Te-site Se (SeTe) (site 1 of 2) in Hg1 Pb5 Te6 [C2/m, No. 12] (1 in 24) was studied in GAM (remark: doubtful: it includes the strain energy of another functional's geometry), where its energy of substitution equals -0.37 eV. Within SCAN+rVV10, Al-site Sn (SnAl) in β-Mn-type Mo3Al2C (1 in 16) (remark: doubtful: it includes the strain energy of another functional's geometry) is found to have an energy of substitution of 1.22 eV. Vanadium-site Nb (Nb_V) in Ni2 Si3 V1 [P-4m2, No. 115] (1 in 4) was studied in r2SCAN, where its energy of substitution equals 0.08 eV. Within PBEsol, Zn-site Ga (GaZn) in Sr4 Zn1 [Pm-3m, No. 221] (1 in 8) is found to have an energy of substitution of -0.41 eV. Within SOGGA, Si-site Pb (PbSi) (site 5 of 5) in C6 Ge2 Si5 Sn3 [P1, No. 1] (1 in 10) (remark: doubtful: it includes the strain energy of another functional's geometry) is found to have an energy of substitution of 1.53 eV. Ru-site Pt (PtRu) (site 1 of 2) in Al6 Co1 Rh2 Ru3 [C2/m, No. 12] (1 in 6) was studied in PET-MAD-S 1.6 (machine-learned potential), where its energy of substitution equals -0.96 eV. Within optPBE-vdW, Se-site I (ISe) (6-fold site) in Ca1 Mn1 Se3 Sr1 [Cmcm, No. 63] (1 in 18) (remark: not the ground state; doubtful: it includes the strain energy of another functional's geometry) is found to have an energy of substitution of 1.29 eV. Au-site Ag (AgAu) in Au1 In1 Ni2 [P4/mmm, No. 123] (1 in 8) was studied in HSE06, where its energy of substitution equals 0.50 eV. Within SevenNet-l3i5 (machine-learned potential), Sn-site Ti (TiSn) in Co1 Sn2 [I4/mcm, No. 140] (1 in 16) is found to have an energy of substitution of -0.86 eV. Mn-site Re (ReMn) (site 1 of 2) in Mn3 Rh1 Ti4 [Pmmm, No. 47] (1 in 12) was studied in r2SCAN+rVV10 (remark: doubtful), where its energy of substitution equals -0.41 eV. Lu substituting for Y in LaY2Ir7Cu2 [C2/m] (1 in 6) was studied in HSE06, where its energy of substitution equals 0.02 eV. Within r2SCAN, La-site K (KLa) (site 1 of 2) in La6 Sb5 Se1 [C2/m, No. 12] (1 in 18) is found to have an energy of substitution of 2.19 eV.